First-principles data

1. palladium at the Σ17 (410)[001] symmetric tilt boundary in face-centered cubic copper, one segregated atom for every 0.79 nm² of boundary: DFT (PBEsol) (remark: the same calculation in r2SCAN missed its lab check) minimum segregation energy over all sites, relative to a substitutional site in bulk Cu (negative if bound) -0.49 eV
2. N-on-O substitutional defect near the amorphous SiO2/amorphous InGaZnO4 heterointerface, within non-crystalline InGaZnO4, 3.0 Å from interface no. 1: HISS (remark: one site in one model; a metastable level in HSE06; includes a wider rearrangement of the stack; its depth differs with its charge; the same calculation in HSE06 missed its lab check) Et − Ev (+2/+1), a-InGaZnO4 1.63 eV
3. amorphous In-Ga-Zn oxide (In:Ga:Zn = 1:3:6), O atom (bonded to 1 Ga and 2 Zn; 3.12 Å from the defect) at an O vacancy with one H 4.2 Å away (charge -1; as H on metal; the missing O was bonded to 1 Ga and 3 Zn; the metals nearest to the vacant site are Zn at 1.4 Å, Zn at 1.4 Å, Zn at 1.6 Å, Zn at 3.4 Å and Zn at 3.4 Å): r2SCAN meta-GGA (remark: such values missed their lab check; a learned potential made the glass; metals trap two of the electrons, and in HSE06 such forms are almost never as stable as charge +1) ¹⁷O QCC (C_Q) 4.84 MHz, quadrupolar asymmetry parameter ηQ 0.47
4. CH3CHCH2N(CH3)CH3* → CH3CHCHN(CH3)CH3* + H* on the Al-terminated Ni2Al3(10-11) surface: harmonic transition-state theory on RPBE//rev-vdW-DF2 log10 k_fwd (s⁻¹) at 200 °C 3.9, log10 k_fwd (s⁻¹) at 300 °C 5.8, log10 k_fwd (s⁻¹) at 400 °C 7.2, base-10 logarithm of the per-site reverse rate constant in s⁻¹ at 300 °C and unit coverages 4.4
5. parallel bilayer of H-WTe2 on HfS2 in AbC BcB stacking, bottom-up stacking notation, uppercase anions, strained into a commensurate 1×1 cell: optB86b-vdW (remark: not checked against measurements; rough, as the gap is nearly or fully closed; a negative gap means that bands overlap) theoretical band-gap energy 0.0 eV
6. cubic C (Fd-3m, No. 227), substitutional B impurity next to a substitutional N impurity, charge -1, spin 1/2, about Cs symmetry, nucleus: C with 4 C at 1.53 to 1.55 Å, 2.36 Å from the atom with the most spin: r²SCAN on HSE06 geometries (remark: in a test radical the isotropic part was over 25% off the all-electron value) A_iso(¹³C) 34.5 MHz, dipolar ¹³C hyperfine coupling constant T (A∥ = a_iso + 2T) 2.33 MHz
7. hydroxylated α-Al2O3(0001) (15.3 bridging OH/nm²), band of the antisymmetric Al-O stretch of O bonded to three Al (one mode per cell) at the reacting site after the step O-SiMe3* + AlMe3 → O-AlMe2* + SiMe4 (earlier: SiMe3(NMe2) binds at O-H and loses NMe2 as HNMe2), simulation cell of 1.4 nm²: r²SCAN+rVV10 (remark: not checked against measurements; the product may have lower forms) IR intensity per cell with the field normal to the surface 100 km/mol
8. a-InGaZnO (In:Ga:Zn = 4:1:1), mean spectrum of 56 random O atoms, free of defects, 1 eV spectral broadening, measured ZnO peak used as the energy calibration standard: r²SCAN with half a core hole (remark: such values missed their lab check; a learned potential made the glass) O K-edge absorption onset at a cross section of 0.25 Mb 531.60 eV, E_centroid (O K-edge XAS, 528–548 eV) 538.54 eV, energy of the 1st of 2 peaks in the oxygen K-edge X-ray absorption spectrum 533.9 eV, absorption peak position E_peak at the O K edge (peak 2 of 2) 537.8 eV
9. rutile SnO2 (P42/mnm), Al on Sn's site next to In on Sn's site, charge -1, spin 1/2, about Cs symmetry, nucleus: Sn with 6 O at 2.01 to 2.18 Å, 2.18 Å from the atom with the most spin: HSE06 hybrid DFT (remark: the isotropic part lacks core polarization) Fermi contact term of the ¹¹⁹Sn hyperfine interaction 130 MHz, axial component b of the tin-119 hyperfine tensor (A∥ = A_iso + 2b) 6.99 MHz
10. product complex of the gas-phase protolysis MnCp2 + CH3OH → Mn(CH3O)Cp + CpH, sextet: ωB97X-D3(BJ) (remark: a ground state's spin is unsure) S − ΣS(free reactants) at 298 K, 1 bar -132.6 J/(mol K)
11. GaF3(01-12) at its fivefold site, ligand transfer F* + AlH(CH3)2 → H* + AlF(CH3)2, which hands H to a top Ga atom (originally bonded to 5 F), cell area 2.01 nm²: r²SCAN+rVV10 d(H–Ga) of the new bond in the product 1.60 Å
12. reaction Al(CH3)3* → Al(CH3)2* + CH3* on the Al/Ni termination of NiAl(110) precovered by CH3 at 5.3 per nm², A = 0.94 nm²: harmonic transition-state theory on rev-vdW-DF2 (remark: this method missed its lab check on clean surfaces' barriers; the saddle has no imaginary mode on a rigid slab) base-10 logarithm of the per-site reverse rate constant in s⁻¹ at 300 °C and unit coverages 8.4
13. the aqueous equilibrium [Ag(H2O)4]⁺ + Br⁻ ⇌ [AgBr(H2O)3] + H2O: PBE0-D3(BJ)/SMD//B3LYP-D4 with 12 explicit outer waters (remark: the same calculation in ωB97M-V/SMD missed its lab check; the method's mean absolute error on like measurements is 3.3 log units) lg K for complex formation at 25 °C 4.2
14. interstitial C near the interface of nitrided SiO2 on the polar faces of 4H-SiC, 0.4 Å into the 4H-SiC from interface 1, the Si face, (0001), of 4H-SiC against nitrided SiO2, bonded to 4 Si at charge +2, bonded to 4 Si at charge -2: HISS (remark: one site in one model; the defect moves or rebonds away from this site; the same calculation in HSE06 missed its lab check) Hubbard U of the defect level, U_eff, with q = 0 as the middle charge state 1.03 eV, Hubbard U of the defect level, U_eff, with q = -1 as the middle charge state 0.66 eV
15. a-InGaZnO (In:Ga:Zn = 1:4:1), Ga atom (bonded to 4 O at 1.82 to 1.86 Å) (the highest in coupling of 3 such), no defects, quench #5: HSE06 on r²SCAN geometries (remark: such values missed their lab check; a learned potential made the glass) ⁷¹Ga quadrupole coupling constant (C_Q) 14.9 MHz
16. the CsCl-type RuAl(110) / 7 atomic planes of N-terminated rock-salt TaN(111) / CsCl-type RuAl(110) junction, listed from the bottom up, matched at 8:12:8 surface cells, strained by up to 3%, each crystal's close-packed rows turned from the last one's by 7° then 7°: PBEsol + Landauer transport (remark: the same calculation in r2SCAN missed its lab check on sharp joins of pure metals; an idealized interface; a form of nearly equal energy has another resistance; a layer is distorted or partly rebuilt; this functional has a lower form) areal resistance 23.8 fΩ m², average electron reflection coefficient 97.0 %, conductance per area from the Landauer formula 0.04078 ×10¹⁵ S/m²
17. CH3C* → CH2C* + H* on η2-CuAl(001) (Al/Cu-terminated, axis convention b < c < a): optB88-vdW//rev-vdW-DF2 (remark: the same calculation in rev-vdW-DF2 missed its lab check) activation barrier relative to the adsorbed reactant 1.27 eV
18. gaseous YCl2(NHtBu), name: (tert-butylamido)dichloroyttrium: PBE0-D3(BJ)//ωB97X-D3(BJ) (remark: not checked against measurements) vertical ionization potential 8.64 eV, adiabatic ionisation potential (AIP) for forming the rearranged cation 7.88 eV, EA (vertical) 0.92 eV, AEA 1.03 eV, vertical detachment energy (VDE) of the anion 1.39 eV
19. amorphous ternary oxide containing gallium and zinc in a mole ratio of 1 to 2, O atom (bonded to 4 Zn; 3.00 Å from the defect) at interstitial H (charge -1; as a hydroxyl; nearest metals Zn at 2.2 Å, Zn at 2.4 Å, Zn at 2.4 Å, Zn at 2.5 Å and Zn at 2.6 Å): r2SCAN meta-GGA (remark: such values missed their lab check; a learned potential made the glass; metals trap two of the electrons, and in HSE06 such forms are almost never as stable as charge +1; includes a lasting rearrangement of the glass) ¹⁷O QCC (C_Q) -1.73 MHz, quadrupolar asymmetry parameter ηQ 0.61
20. amorphous ternary oxide containing indium and gallium in a mole ratio of 1 to 5, Ga atom (bonded to 4 O; 2.64 Å from the defect) at interstitial H (charge -1; as a hydroxyl; nearest metals Ga at 2.5 Å, Ga at 2.5 Å, Ga at 2.6 Å, Ga at 2.6 Å and Ga at 3.0 Å): HSE06 on r²SCAN geometries (remark: such values missed their lab check; a learned potential made the glass; metals trap two of the electrons, and in HSE06 such forms are almost never as stable as charge +1) ⁷¹Ga quadrupole coupling constant (C_Q) -14.2 MHz
21. GaN, Ge-on-Ga substitution next to a N interstitial, μ_tot(q = +2) = 2 μB, μ_tot(q = +1) = 1 μB: HSE06 hybrid DFT (remark: the pair isn't bound at some charges; such energies were too low in their lab check) vertical optical emission energy, conduction band to defect, charge +2 before capture 1.20 eV, E_abs for electron photoemission to the conduction band from q = +1 (vertical) 2.86 eV, photon energy of vertical emission on hole capture at charge +1, if radiative 0.35 eV, vertical optical ionization energy, hole to the valence band, initial charge state +2 2.02 eV
22. Ge_1 on clean InAs(110): transition-state theory on PBEsol with r²SCAN+rVV10's prefactor (remark: the same calculation in r2SCAN+rVV10 missed its lab check on barriers) site-to-site jump frequency per path along the easiest direction at 25 °C 21 s⁻¹, site-to-site jump frequency per path along the easiest direction at 100 °C 4200 s⁻¹, site-to-site jump frequency per path along the easiest direction at 250 °C 1.8e+06 s⁻¹, site-to-site jump frequency per path along the easiest direction at 400 °C 5e+07 s⁻¹
23. zircon-type ZrSiO4, La-on-Zr substitution next to a La-on-Zr substitution, charge +2, spin 2, about C2 symmetry, nucleus: O with 1 Si at 1.65 Å and 1 Zr at 2.12 Å, with the most spin, mean of 2 alike: HSE06 hybrid DFT (remark: the defect's images may have set the spin's place) p-orbital spin population in the atom's PAW sphere 0.505 electrons
24. cubic OsAl (Pm-3m, No. 221), Co diffusing by the vacancy mechanism, substituting for Al, as a complex with a vacant Al site: r2SCAN meta-GGA (remark: not checked against measurements; an upper bound; activation energies built on it missed their lab check) barrier to long-range 3D migration 4.03 eV, highest transition-state energy among the impurity hops, referenced to the ground-state impurity–vacancy complex 1.93 eV
25. intermediate (INT) along the aqueous-phase pathway for Si–O bond breaking by the H2F3⁻ anion in the Si(OSiH3)2(OH)-OH cluster model of SiO2, 3 further explicit waters, etchant at 1 mol/L, associative path; at this point: adduct: ωB97M-V/SMD//B3LYP-D4 Wiberg index of the scissile Si–O bond to the leaving group 0.42, IAO atomic charge at the Si centre 1.92 e, IAO partial charge of the leaving oxygen atom -0.72 e, Wiberg bond index of the newly formed Si–F bond 0.49
26. CoH(PF3)3 + SiH2Cl2 → CoH2(SiHCl2)(PF3)3 (gas phase, oxidative addition): r²SCAN-D4//ωB97X-D3(BJ) (remark: the same calculation in ωB97M-V missed its lab check on transition metals' reaction enthalpies) ΔrH(298 K) -148.1 kJ/mol
27. amorphous ternary oxide containing gallium and zinc in a mole ratio of 5 to 1, O atom (bonded to 2 Ga and 1 Zn; 2.39 Å from the defect) at interstitial H (charge +1; as a hydroxyl; nearest metals Ga at 2.4 Å, Ga at 2.4 Å, Ga at 2.4 Å, Ga at 2.5 Å and Ga at 2.9 Å): r2SCAN meta-GGA (remark: not checked against measurements; a learned potential made the glass; without the cell's charged background, about 0.2 eV higher per unit of positive charge; with the core hole its sign may differ) initial-state ΔBE(O 1s) vs. the O mean in the defect-free film 0.52 eV, change in the atom's initial-state O 1s binding energy on introducing the defect 0.35 eV
28. diffusion of the pair of substitutional B and a vacancy on Si sites along the (131) twin boundary in C54 TiSi2, axes labelled shortest to longest as a, b, c: DFT (PBEsol) (remark: not checked against measurements) migration energy along [10-1] 1.64 eV, in-plane hopping barrier perpendicular to [10-1] 1.64 eV, lowest-direction migration energy relative to bulk 0.68 eV, migration barrier in the easiest direction minus the bulk's, plus the segregation energy -1.01 eV
29. NH2/NH-terminated β-Si3N4(0001) (6.0 NH2/nm², 6.0 NH/nm²), etch step (*N)2TiF2 + HCl(g) → (*N)TiClF2 + *NH (HCl breaking the Ti-N back bond; once the site has reacted with 1 HF; Ti in place of the reacting Si atom; the site also has a dative bond to *NH2), in-plane cell area of 1.50 nm²: r²SCAN+rVV10 vacuum-aligned HOMO level of the starting slab -4.66 eV, lowest unoccupied orbital energy of the initial slab on the absolute vacuum scale -2.15 eV, slab HOMO energy vs. vacuum after reaction, with any gas-phase product removed -5.15 eV, lowest unoccupied orbital energy ε_LUMO of the slab relative to E_vac (post-step, any volatile product removed) -3.18 eV
30. Na2Si2O5 with an amorphous structure, one H2 molecule, lowest-energy solute site in one amorphous cell, centred 2.32 Å from the nearest atom of the solute-free host, minimum solute–host separation r(H–O) = 2.33 Å: r²SCAN on r²SCAN+rVV10 geometries (remark: not checked against measurements; a learned potential made the glass) binding energy of the dissolved species in the host (free gas as zero, negative if bound) -0.05 eV
31. slab model of the monoclinic Hf0.5Zr0.5O2 (-111) surface (P21/c, free-standing, 6 cation layers), Dy-doped on Hf sites, 2 Dy and 1 O vacancy per 44 Å² cell, Hf and Zr alternating by plane, bare, dopants in the second cation layer: r²SCAN+rVV10 (remark: not checked against measurements; includes a move of the O vacancy to the surface) Dy solution energy with bixbyite Dy2O3 as the Dy source and monoclinic HfO2 as the sink 0.176 eV per Dy, change in vacuum-level offset upon doping (face nearer the dopants minus far face) -0.39 eV
32. the aqueous cleavage of the Si-O bond of Si(OSiH3)F2-OSiH3 (a cluster model of SiO2) by water, 4 further explicit waters, in pure water, associative path: ωB97M-V/C-PCM//B3LYP-D4 (remark: this method missed its lab check; the change with temperature is unreliable) common logarithm of the transition-state theory (TST) rate per bond per second in pure water at 80 °C 3.0, common logarithm of the transition-state theory (TST) rate per bond per second in pure water at 160 °C 2.8